Computed values

crystal, case, theory, remark, result
amorphous Ga-Zn mixed oxide with a molar Ga-to-Zn ratio of 5:1, "O atom (bonded to 3 Ga; 3.41 Å from the defect) at an O vacancy (charge 0; the missing O was bonded to 3 Ga; nearest metals Ga at 1.5 Å, Ga at 1.7 Å, Ga at 2.4 Å, Ga at 3.1 Å and Ga at 3.4 Å)", DFT (r2SCAN), not checked against measurements; a learned potential made the glass; with the core hole its sign may differ, "O 1s BE shift (initial state only) vs. mean O BE of the defect-free film 0.09 eV; ΔE_B(O 1s, initial state) with respect to the same site in the defect-free cell -0.08 eV"
tetragonal strontium titanate, "ruthenium incorporated on the titanium sublattice (RuTi), charge +1, spin 3/2, about C1 symmetry, nucleus: O with 1 Ru at 1.95 Å, 1 Ti at 1.98 Å and 2 Sr at 2.68 to 2.69 Å, 1.95 Å from the atom with the most spin", hybrid DFT (HSE06), some of the distortion may be the host's own, integrated p spin density inside the atomic PAW sphere 0.079 electrons
silyl-transfer reaction InF3 + SiHCl3 → In(SiCl3)F2 + HF in the gas phase, -, ωB97X-D3(BJ), -, r(In–F) of the reacting bond in the first reactant 1.92 angstrom; Mayer bond order (MBO) of the reactive In–F bond in the first reactant 0.91; Hirshfeld atomic charge on indium in reactant 1 0.99 e; reacting H-Si bond distance in reactant 2 1.47 angstrom; H–Si Mayer bond order in the second reactant (reacting bond) 0.94
InGaZnO4 in the amorphous state, "In atom (neighbours O at 2.08, 2.10, 2.23, 2.26 and 2.28 Å; nearest metal Zn at 3.03 Å; 6.22 Å from the defect) at an O vacancy holding one H (charge 0; as H on metal; the missing O was bonded to 1 Ga and 2 Zn; nearest metals Ga at 1.9 Å, Zn at 1.9 Å, Zn at 2.2 Å, Zn at 3.4 Å and Ga at 3.8 Å)", HSE06 on r2SCAN geometries, a learned potential made the glass; it may ionize in a larger cell; this form is never the stable one in HSE06, s-projected atomic spin population (PAW sphere) 0.002 electrons; p component of the local spin magnetization in the PAW sphere 0.000 electrons; d contribution to the atomic spin moment inside the PAW sphere 0.000 electrons
4H-silicon carbide, "magnesium–silicon complex (MgSi–SiC), 4H polytype, charge 0, on the Si site with 4 C at 1.88 to 1.89 Å and the C site with 4 Si at 1.89 Å, atom: C with 3 Si at 1.82 to 1.88 Å and 1 Mg at 2.02 Å, 2.0 Å from the defect", PBEsol ΔSCF on r2SCAN geometries, such values missed their lab check, C 1s binding energy shift with respect to the corresponding site in the pristine bulk -0.92 eV; ΔE_B(C 1s) relative to the perfect-crystal C site average -0.95 eV
gallium arsenide, "gallium–zinc complex (GaAs–ZnGa), charge 0, spin 1/2, about Cs symmetry, nucleus: Ga with 4 As at 2.45 to 2.46 Å, 6.16 Å from the atom with the most spin, mean of 2 alike", r2SCAN on HSE06 geometries, probably depends on the cell's size, spin density integrated over the atom's Voronoi cell 0.016 electrons
a single Nb adatom at a close-packed step of Nb(110), -, transition-state theory on r2SCAN+rVV10 with PBEsol's prefactor, "this method missed its lab check on barriers; the slab's magnetism may be an artefact; the prefactor is assumed, and may be tenfold off", exchange rate per path for step descent at 25 °C 8.7e+07 s⁻¹; exchange rate per path for step descent at 100 °C 6.2e+08 s⁻¹; exchange rate per path for step descent at 250 °C 5.7e+09 s⁻¹; exchange rate per path for step descent at 400 °C 2e+10 s⁻¹
an extra Be atom in fluorosilicate glass (SiOF) with 7% F, Fermi level at mid-gap, HSE06 on r2SCAN geometries, not checked against measurements; the glass is a bond-switching model; no lower charge was tried, stable charge state q 0.00 e
aluminum nitride, "boron–beryllium complex (BAl–BeAl), charge 0, C1 symmetry, atom: the defect's Be, with 3 N as neighbours", DFT (r2SCAN), -, largest wavenumber from the one-atom partial Hessian (rest of the lattice frozen) 673 cm^-1; single-atom vibrational frequency along the axis of intermediate stiffness with all other atoms frozen 661 cm^-1; lowest principal Einstein frequency of the atom with the rest of the lattice held fixed 509 cm^-1
sigma-9 (114)[1-10] symmetric tilt grain boundary in bcc Mo containing Sb, 0.84 nm² per solute atom, DFT-PBEsol, only its sign in r2SCAN was checked against measurements, "Rice-Wang embrittlement energy per solute atom, signed negative for embrittlers and positive for cohesion enhancers, solute at its lowest-energy site on either fracture surface -2.32 eV"
gaseous OsO3F2, name: difluorotrioxoosmium, binary-encounter-Bethe (BEB) theory on G0W0 levels//ωB97X-D3(BJ), not checked against measurements, "electron-impact ionization rate constant (Maxwellian EEDF, T_e = 2 eV) 4.2e-17 m³/s; electron-impact ionization rate constant (Maxwellian EEDF, T_e = 3 eV) 6.4e-16 m³/s; electron-impact ionization rate constant (Maxwellian EEDF, T_e = 5 eV) 6.7e-15 m³/s; electron-impact ionization rate constant (Maxwellian EEDF, T_e = 10 eV) 4.9e-14 m³/s"
"freestanding HfO2 membrane with (001) faces and 4 cation layers, derived from the antipolar orthorhombic Pbca polymorph", "bare slab, Miller indices for a 10.0 × 5.2 × 5.0 Å cell", r2SCAN+rVV10, not checked against measurements; it may have no barrier to the lower form; only metastable, γ_surf (mean of both faces) 2.19 J/m^2; E_rel (reference: bulk monoclinic P21/c) 914.1 meV per cation; energy relative to the most stable structure found for this film 90 meV per cation; magnitude of the vacuum-level offset between the two faces 0.00 eV